DFT results

r2SCAN meta-GGA gives a carbon interstitial defect (C_i) in Tb3Ni7B2 (P6_3/mmc) (remark: 4f moments left out) a net cell magnetic moment change ΔM for one added C atom of 0.00 μB.